stannite-type Cu2HgSnS4
functional: DFT (r2SCAN)
mean CLTE (1000 K): 10.9 ppm/K
mean CLTE (1300 K): 11.0 ppm/K

CaCu3Ti4O12 (Im-3)
functional: DFT (r2SCAN)
one-dimensional rms displacement of Ca atoms at 0 K: 0.050 Å
one-dimensional rms displacement of Cu atoms at 0 K: 0.039 Å
one-dimensional rms displacement of Ti atoms at 0 K: 0.041 Å
one-dimensional rms displacement of O atoms at 0 K: 0.053 Å

Ca1 Cu1 S2 Sc1 Se1 (Cmcm)
functional: hybrid DFT (HSE06)
electronic dielectric constant: 6.58
refractive index n: 2.56
double refraction: 0.253
reflectance in the transparent region below the gap: 0.193
clamped-ion polarisability: 18.8 Å³ per formula unit

rubidium copper trichloride (C2/c)
functional: hybrid DFT (HSE06)
electronic dielectric constant: 3.11
refractive index n: 1.76
double refraction: 0.128
reflectance in the transparent region below the gap: 0.076
clamped-ion polarisability: 12.2 Å³ per formula unit

Cu1 Nb1 O3 (P2_1/c)
functional: DFT (r2SCAN)
first moment of the normalized copper partial phonon density of states: 123 1/cm
first moment of the normalized niobium partial phonon density of states: 225 1/cm
first moment of the normalized oxygen partial phonon density of states: 412 1/cm

Mg2SnS4 (Pnma), electrons
functional: HSE06 + spin-orbit coupling
thermoelectric power at 600 K and a carrier density of 1e+18 cm⁻³: -624 μV K⁻¹
thermoelectric power at 600 K and a carrier density of 1e+19 cm⁻³: -428 μV K⁻¹
thermoelectric power at 600 K and a carrier density of 1e+20 cm⁻³: -242 μV K⁻¹
thermoelectric power at 600 K and a carrier density of 1e+21 cm⁻³: -74 μV K⁻¹

Zn3BeTe4 (I-42m), holes
functional: HSE06 + spin-orbit coupling
thermoelectric power at 600 K and a carrier density of 1e+18 cm⁻³: 546 μV K⁻¹
thermoelectric power at 600 K and a carrier density of 1e+19 cm⁻³: 350 μV K⁻¹
thermoelectric power at 600 K and a carrier density of 1e+20 cm⁻³: 168 μV K⁻¹
thermoelectric power at 600 K and a carrier density of 1e+21 cm⁻³: 55 μV K⁻¹

Nb1 O4 Sb1 (Pnna), electron transport
functional: HSE06 + spin-orbit coupling
thermoelectric power at 300 K and a carrier density of 1e+18 cm⁻³: -625 μV K⁻¹
thermoelectric power at 300 K and a carrier density of 1e+19 cm⁻³: -427 μV K⁻¹
thermoelectric power at 300 K and a carrier density of 1e+20 cm⁻³: -234 μV K⁻¹
thermoelectric power at 300 K and a carrier density of 1e+21 cm⁻³: -71 μV K⁻¹

Ba1 Cs2 S4 Th1 (P2/m)
functional: r2SCAN+rVV10
first moment of the normalized cesium partial phonon density of states: 57 1/cm
first moment of the normalized barium partial phonon density of states: 95 1/cm
first moment of the normalized thorium partial phonon density of states: 98 1/cm
first moment of the normalized sulfur partial phonon density of states: 194 1/cm

In1 Sc1 Te3 (Cmc2_1), evaluated at temperature T = 300 K
functional: r2SCAN+rVV10
median speed of heat-carrying phonons along the highest-κ direction: 1.3 km/s
median lifetime of phonons carrying heat along the best-conducting direction: 24 ps

Cu1 In1 S3 Ti1 (P2_1/m)
functional: DFT (r2SCAN)
E_f: -0.9 eV atom⁻¹

Tb2GeB2O8 (Pbcn), at 600 K
functional: DFT (r2SCAN)
cutoff frequency for 50% of the phonon heat transport: 59 1/cm
cutoff frequency for 90% of the phonon heat transport: 428 1/cm

Al1 Ba2 Te4 (P2_1/m)
functional: HSE06 + spin-orbit coupling
intrinsic conductivity normalised by the relaxation time τ at 300 K: 200 ×10¹⁸ per Ω m s
intrinsic conductivity normalised by the relaxation time τ at 600 K: 200 ×10¹⁸ per Ω m s
intrinsic conductivity normalised by the relaxation time τ at 900 K: 200 ×10¹⁸ per Ω m s

As2 Ga2 O7 Sr1 (R32)
functional: DFT (r2SCAN)
mean on-site interatomic force constant (IFC) for Sr: 88 N/m
mean on-site interatomic force constant (IFC) for Ga: 392 N/m
mean on-site interatomic force constant (IFC) for As: 412 N/m
mean on-site interatomic force constant (IFC) for O: 244 N/m

brannerite-type magnesium metavanadate (C2/m), evaluated at temperature T = 600 K
functional: r2SCAN+rVV10
phononic part of the thermal conductivity: 4.2 W/(m·K)
κ_L (isotopically pure): 4.2 W/(m·K)
lattice thermal conductivity at a grain size of 100 nm: 3.8 W/(m·K)
phonon thermal diffusivity: 1.4 mm²/s
constant-volume heat capacity: 3.01 MJ/(m³ K)
anharmonic phonon line width in % of frequency (heat-capacity-weighted average): 4.3

Ag1 La1 Se2 (P2_1/c)
functional: r2SCAN+rVV10 and r2SCAN
frequency of the most intense IR-active phonon: 136 1/cm
integrated IR intensity (strongest peak): 218 km/mol
sum of infrared (IR) band intensities: 960 km/mol
highest polar longitudinal optical phonon frequency: 207 1/cm

C3 Hf2 Zr2 (C2/m)
functional: DFT (r2SCAN)
bulk resistivity at room temperature: 24 micro-ohm cm

strontium metavanadate (Pnma)
functional: DFT (r2SCAN)
pressure shift rate of the highest-frequency vibrational mode: 1.7 cm-1/GPa
−∂ln ν/∂ln V for the topmost phonon mode: 0.12
minimum Grüneisen coefficient of vibrational modes with wavenumbers of at least 50 cm-1: -0.37
bulk modulus: 78 GPa

Ca1 S3 Sn1 (R-3)
functional: hybrid DFT (HSE06)
electronic dielectric constant: 5.77
refractive index n: 2.40
double refraction: 0.146
reflectance in the transparent region below the gap: 0.170
clamped-ion polarisability: 17.6 Å³ per formula unit

Bi3 La1 Mg3 (R-3)
functional: r2SCAN and r2SCAN+rVV10
electronic dielectric constant: 12.7
ionic contribution to the dielectric constant: 7.43
refractive index n: 3.56
double refraction: 0.216
reflectance in the transparent region below the gap: 0.316
clamped-ion polarisability: 42.8 Å³ per formula unit

Bi1 O3 Rh1 (R3c), evaluated at temperature T = 300 K
functional: DFT (r2SCAN)
intragranular κ_lat along the a axis (grain size 100 nm): 5.4 W/(m·K)
intragrain lattice thermal conductivity along b for a grain size of 100 nm: 5.4 W/(m·K)
κ_L along c in a single 100 nm grain: 5.2 W/(m·K)

Ba3SrY2Sb2O12 (R3), holes
functional: r2SCAN + spin-orbit coupling
thermoelectric power at 900 K and a carrier density of 1e+18 cm⁻³: 842 μV K⁻¹
thermoelectric power at 900 K and a carrier density of 1e+19 cm⁻³: 644 μV K⁻¹
thermoelectric power at 900 K and a carrier density of 1e+20 cm⁻³: 446 μV K⁻¹
thermoelectric power at 900 K and a carrier density of 1e+21 cm⁻³: 248 μV K⁻¹

In2 O5 Sn1 (Cmcm), mobile holes (h⁺)
functional: r2SCAN + spin-orbit coupling
thermoelectric power at 300 K and a carrier density of 1e+18 cm⁻³: 707 μV K⁻¹
thermoelectric power at 300 K and a carrier density of 1e+19 cm⁻³: 509 μV K⁻¹
thermoelectric power at 300 K and a carrier density of 1e+20 cm⁻³: 315 μV K⁻¹
thermoelectric power at 300 K and a carrier density of 1e+21 cm⁻³: 143 μV K⁻¹

Ba2 Bi1 Mg1 Sb1 (Cmc2_1), evaluated at temperature T = 300 K
functional: r2SCAN+rVV10
lattice thermal conductivity κ_L in the a direction: 2.1 W/(m·K)
κ_lat (b axis): 1.1 W/(m·K)
lattice thermal conductivity along the c axis: 1.5 W/(m·K)

Ga1 In1 S3 (Cmc2_1)
functional: r2SCAN+rVV10 and r2SCAN
frequency of the most intense Raman mode: 106 1/cm
integrated intensity of the strongest Raman line as a percentage of the total: 20
Raman efficiency of the strongest peak: 810 ×10⁻⁹ per cm per sr
Raman scattering efficiency integrated over the whole spectrum: 4000 ×10⁻⁹ per cm per sr
directionally averaged high-frequency permittivity: 5.94

aragonite-type praseodymium borate, mobile holes (h⁺)
functional: r2SCAN + spin-orbit coupling
thermoelectric power at 900 K and a carrier density of 1e+18 cm⁻³: 768 μV K⁻¹
thermoelectric power at 900 K and a carrier density of 1e+19 cm⁻³: 569 μV K⁻¹
thermoelectric power at 900 K and a carrier density of 1e+20 cm⁻³: 372 μV K⁻¹
thermoelectric power at 900 K and a carrier density of 1e+21 cm⁻³: 180 μV K⁻¹

Pt2 Rb1 S3 (R-3m), electron transport
functional: HSE06 + spin-orbit coupling
thermoelectric power at 600 K and a carrier density of 1e+18 cm⁻³: -622 μV K⁻¹
thermoelectric power at 600 K and a carrier density of 1e+19 cm⁻³: -424 μV K⁻¹
thermoelectric power at 600 K and a carrier density of 1e+20 cm⁻³: -232 μV K⁻¹
thermoelectric power at 600 K and a carrier density of 1e+21 cm⁻³: -76 μV K⁻¹

La1 P2 Rh2 (P4/nmm)
functional: DFT (r2SCAN)
one-dimensional rms displacement of La atoms at 0 K: 0.033 Å
one-dimensional rms displacement of Rh atoms at 0 K: 0.036 Å
one-dimensional rms displacement of P atoms at 0 K: 0.047 Å

BiInS2 (R-3m), electrons
functional: HSE06 + spin-orbit coupling
thermoelectric power at 900 K and a carrier density of 1e+18 cm⁻³: -5 μV K⁻¹
thermoelectric power at 900 K and a carrier density of 1e+19 cm⁻³: -5 μV K⁻¹
thermoelectric power at 900 K and a carrier density of 1e+20 cm⁻³: -5 μV K⁻¹
thermoelectric power at 900 K and a carrier density of 1e+21 cm⁻³: -4 μV K⁻¹

Al1 Ga1 Ni1 O4 (Imma)
functional: r2SCAN+U
one-dimensional rms displacement of Ni atoms at 0 K: 0.036 Å
one-dimensional rms displacement of Ga atoms at 0 K: 0.034 Å
one-dimensional rms displacement of Al atoms at 0 K: 0.042 Å
one-dimensional rms displacement of O atoms at 0 K: 0.049 Å

Ca2MnInO5 (P21), at 300 K
functional: r2SCAN+U
phononic part of the thermal conductivity: 2.5 W/(m·K)
κ_L (isotopically pure): 2.5 W/(m·K)
lattice thermal conductivity at a grain size of 100 nm: 2.2 W/(m·K)
phonon thermal diffusivity: 0.95 mm²/s
constant-volume heat capacity: 2.68 MJ/(m³ K)
anharmonic phonon line width in % of frequency (heat-capacity-weighted average): 3.9

Ga1 Li1 Si1 (F-43m)
functional: HSE06 + spin-orbit coupling
intrinsic conductivity normalised by the relaxation time τ at 300 K: 0.00011 ×10¹⁸ per Ω m s
intrinsic conductivity normalised by the relaxation time τ at 600 K: 0.065 ×10¹⁸ per Ω m s
intrinsic conductivity normalised by the relaxation time τ at 900 K: 0.70 ×10¹⁸ per Ω m s